First-principles data

In the lab, NbN (phase not stated) shows a formation enthalpy of -237.7 kJ/mol (298 K).
Task: estimate the r2SCAN meta-GGA result for WC-type NbN.
Answer: E_form -1.33 eV per atom

Task: estimate the PBE+D3 result for a sheet of HgGeBrCl5 (remark: doubtful: it includes the strain energy of another functional's geometry).
Answer: E_form -0.68 eV per atom

Q: What does MACE-MPA-0 (machine-learned potential) give for Ge2Sb2Se5 (Cm)?
A: The E_form is -0.21 eV per atom.

Q: What does DFT (PBEsol) give for Hf3Ru3BiAs2 (P3)?
A: The E_form is -0.56 eV per atom.

Task: estimate the SevenNet-0 (machine-learned potential) result for orthorhombic ordered Cs0.5K1.5PO3F (Pmn21).
Answer: E_form -2.43 eV per atom

Q: What does DFT (PBE) give for CoNiSi2 (Pmc21) (remark: doubtful: it includes the strain energy of another functional's geometry)?
A: The E_form is -0.48 eV per atom.

Q: What does PET-OMat-S+D3(BJ) (machine-learned potential) give for monoclinic Te5Se (C2)?
A: The E_form is -0.01 eV per atom.

Task: estimate the PET-OMAD-S (machine-learned potential) result for hexagonal HfZr2Ta3N6 (P-62m).
Answer: E_form -1.63 eV per atom

Q: What does r2SCAN+D3(BJ) give for Al4As3P (P-43m) (remark: doubtful: it includes the strain energy of another functional's geometry)?
A: The E_form is -0.63 eV per atom.

Q: What does DFT (PBE) give for orthorhombic HfTiN (Pmn21)?
A: The E_form is -1.25 eV per atom.

Task: estimate the DFT (PBEsol) result for trigonal ordered Sn0.2Si0.8C (P3m1) (remark: doubtful: it includes the strain energy of another functional's geometry).
Answer: E_form 0.05 eV per atom

Task: estimate the rSCAN result for ScAlO3 (R3c) (remark: doubtful: it includes the strain energy of another functional's geometry).
Answer: E_form -3.60 eV per atom

Q: What does DFT (PBE) give for trigonal Ba2SrZrTi2O9 (P-3m1) (remark: doubtful: it includes the strain energy of another functional's geometry)?
A: The E_form is -3.13 eV per atom.

Task: estimate the DFT (PBE) result for monoclinic ordered AlSb0.4P0.2As0.4 (Cm) (remark: doubtful: it includes the strain energy of another functional's geometry).
Answer: E_form -0.35 eV per atom

Task: estimate the PBE+D3(BJ) result for trigonal ordered Al0.625Ga0.375Te0.25Se0.375S0.375 (P3m1).
Answer: E_form -0.57 eV per atom

Q: What does MACE-MPA-0 (machine-learned potential) give for rhombohedral RuCuAl4 (R-3m)?
A: The E_form is -0.28 eV per atom.

Task: estimate the optB88-vdW result for AgPtGa8 (C222) (remark: doubtful: it includes the strain energy of another functional's geometry).
Answer: E_form -0.09 eV per atom

Task: estimate the r2SCAN meta-GGA result for Ba2GeSe2TeS (Pm).
Answer: E_form -1.53 eV per atom

Q: What does DFT (PBEsol) give for tetragonal HfNbGe2O8 (P422)?
A: The E_form is -2.37 eV per atom.

Task: estimate the vdW-DF-C09 result for TiSiC2 (P3m1) (remark: doubtful: it includes the strain energy of another functional's geometry).
Answer: E_form -0.18 eV per atom

Task: estimate the DFT-LDA result for a sheet of ZrSnSTe3.
Answer: E_form -0.52 eV per atom

Task: estimate the PET-MAD-S 1.6 (machine-learned potential) result for trigonal Pb2SnSSe2 (P3m1).
Answer: E_form -0.59 eV per atom

Q: What does DFT (PBE) give for CsRbGa2S4 (C2)?
A: The E_form is -1.05 eV per atom.

Task: estimate the DFT (PBE) result for trigonal V2NbB2C (P-3m1).
Answer: E_form -0.46 eV per atom